Computed values

When Ga substituting for Nb (next to 3 S and 3 Se) in Nb2Sn2S7Se [P3m1] (1 in 6) is calculated with DFT-r2SCAN, the density of states within about 0.4 eV of the Fermi level is 0.263 states/eV per atom.
We ran vdW-DF3-opt1 on neutral Sc on the Au site (Sc_Au) (site 1 of 2) in Sc₅Au₄In [P4/mmm, No. 123] (40-site supercell) and found that its density of states within about 0.4 eV of the Fermi level is 0.949 states/eV per atom.
When a neutral Cu vacancy in Ba4IrCuZn2 [P-6m2] (32-atom cell) is calculated with r2SCAN+SOC, the density of states within about 0.4 eV of the Fermi level is 0.800 states/eV per atom.
We ran DFT-r2SCAN on Cu substituting for Mn in MnIr2Ga [Fm-3m] (1 in 8) and found that its density of states within about 0.4 eV of the Fermi level is 0.521 states/eV per atom, its spin polarisation near the Fermi level is 64.00 %, its net spin moment of the cell is 29.68 μB and its largest spin moment on one atom is 3.774 μB.
When Fe on the Ge site (Fe_Ge) in Ti₅Ge₃ [P6₃/mcm, No. 193] (substituted fraction x = 1/12) is calculated with DFT-r2SCAN, the density of states within about 0.4 eV of the Fermi level is 0.748 states/eV per atom.
When Sn2Se3Te [Pm] is calculated with rVV10 (remark: doubtful: it relaxed to a cell whose proportions differ from the given one's by over 8%), the density of states within about 0.4 eV of the Fermi level is 0.423 states/eV per atom.
When HfZrS3 [C2/m] is calculated with DFT-r2SCAN, the density of states within about 0.4 eV of the Fermi level is 0.392 states/eV per atom.
We ran DFT-r2SCAN on Ta2NbCo9 [R-3m] and found that its density of states within about 0.4 eV of the Fermi level is 0.871 states/eV per atom, its shear modulus (Hill average) is 140.8 GPa, its Young's modulus (Hill average) is 359.7 GPa, its elastic constant C11 is 467.6 GPa, its elastic constant C12 is 180.7 GPa and its elastic constant C13 is 154.4 GPa.
We ran DFT-PBEsol on La₃Pt₃InSn₂ [Amm2, No. 38] and found that its density of states within about 0.4 eV of the Fermi level is 0.418 states/eV per atom, its shear modulus (Hill average) is 48.39 GPa, its Young's modulus (Hill average) is 125.8 GPa, its Poisson's ratio (Hill average) is 0.299, its longitudinal speed of sound in a polycrystal is 3.953 km/s and its transverse speed of sound in a polycrystal is 2.115 km/s.
When a neutral Al-on-Ni antisite in Rh3NiAl4 [P4/mmm] (32-atom cell) is calculated with DFT-r2SCAN, the density of states within about 0.4 eV of the Fermi level is 0.312 states/eV per atom.
When Cd on the Cu site (Cd_Cu) (site 1 of 2) in PtCu₆Zn [P6̄m2, No. 187] (substituted fraction x = 1/18) is calculated with r2SCAN+SOC, the density of states within about 0.4 eV of the Fermi level is 0.339 states/eV per atom.
When TaMoC2 [P4/mmm] is calculated with DFT-r2SCAN, the density of states within about 0.4 eV of the Fermi level is 0.471 states/eV per atom.
We ran DFT-PBEsol on Ni on the Cu site (Ni_Cu) in CsNpCuS₃ [Cmcm, No. 63] (substituted fraction x = 1/6) (remark: doubtful) and found that its density of states within about 0.4 eV of the Fermi level is 0.984 states/eV per atom, its spin polarisation near the Fermi level is 99.07 %, its net spin moment of the cell is 17 μB and its largest spin moment on one atom is 2.901 μB.
When Nb₂₄Al₂₇Co [R3̄m, No. 166] is calculated with DFT-r2SCAN, the density of states within about 0.4 eV of the Fermi level is 0.540 states/eV per atom.
We ran DFT-HSE06 on neutral interstitial N (Nᵢ) in Y₂Pt₃AlSi₄ [P4̄m2, No. 115] (30-site supercell) and found that its density of states within about 0.4 eV of the Fermi level is 0.257 states/eV per atom.
We ran DFT-r2SCAN on TiHfZr₇ [P6̄m2, No. 187] and found that its density of states within about 0.4 eV of the Fermi level is 0.946 states/eV per atom and its energy of mixing from TiZr8 and TiHf8 in the P6/mmm structure is -16.54 meV/atom.
We ran DFT-r2SCAN on Mg₃Y₃PtGa₂ [P31m, No. 157] and found that its density of states within about 0.4 eV of the Fermi level is 0.673 states/eV per atom.
When neutral interstitial B (Bᵢ) in Au₃In₄ [C2/m, No. 12] (28-site supercell) is calculated with DFT-HSE06, the density of states within about 0.4 eV of the Fermi level is 0.304 states/eV per atom.
We ran DFT-PBEsol on Al on the Zn site (Al_Zn) in RhZnSn [F4̄3m, No. 216] (substituted fraction x = 1/8) and found that its density of states within about 0.4 eV of the Fermi level is 0.461 states/eV per atom.
We ran MS-B86bl on a neutral Ag vacancy in Au4Ag4Sn [I4/mmm] (27-atom cell) and found that its density of states within about 0.4 eV of the Fermi level is 0.289 states/eV per atom.
We ran N12 on MnFe2Ni [P-6m2] and found that its density of states within about 0.4 eV of the Fermi level is 1.767 states/eV per atom, its spin polarisation near the Fermi level is -15.84 % and its largest spin moment on one atom is 2.454 μB.
We ran MS0 on TiAu₂ [I4/mmm, No. 139] and found that its density of states within about 0.4 eV of the Fermi level is 0.461 states/eV per atom, its spin polarisation near the Fermi level is 44.60 % and its largest spin moment on one atom is 0.371 μB.
When a neutral V-on-Pd antisite (14-fold site) in V3Pd4 [P6/mmm] (28-atom cell) is calculated with r2SCAN-L, the density of states within about 0.4 eV of the Fermi level is 0.934 states/eV per atom.
When N on the B site (N_B) in Ta₂Co₆B [Fm3̄m, No. 225] (substituted fraction x = 1/4) is calculated with r2SCAN+rVV10, the density of states within about 0.4 eV of the Fermi level is 0.492 states/eV per atom, the net spin moment of the cell is 0.078 μB and the largest spin moment on one atom is 0.579 μB.